{"compound": "bare CoSi2(111), ending in a Si-Co-Si trilayer", "system": "surface Co atom (bonded to 7 Si, and to Cl of the adsorbate; 0.5 Å below the adsorbate-free surface's top heavy atom; one of 2 alike) beside reacted SOCl2 (split into OS (on Co and Si) and 2 × Cl (on Co and Si)), coverage 0.91 per nm²", "method": "r²SCAN ΔSCF on r²SCAN+rVV10 geometries", "remark": "its lab check passed, but had no case like this; other products may be lower", "Co 2p3/2 core-level shift with respect to the substrate line [eV]": -0.26, "Co 2p3/2 BE shift from the substrate line (initial-state part only) [eV]": -0.09, "screening component of the substrate-referenced cobalt 2p3/2 binding-energy shift [eV]": -0.17}
{"compound": "bare Co(0001) surface", "system": "surface Co atom (bonded to 9 Co, and to C of the adsorbate; 0.2 Å above the adsorbate-free surface's top heavy atom; one of 2 alike) beside reacted W(CO)6 (split into C5O5W (on Co) and CO (on Co)), coverage 1.19 per nm²", "method": "RPBE ΔSCF on r²SCAN+rVV10 geometries", "remark": "its lab check passed, but had no case like this; other products may be lower; about the mean of a spin-split line", "Co 2p3/2 core-level shift with respect to the substrate line [eV]": -0.20}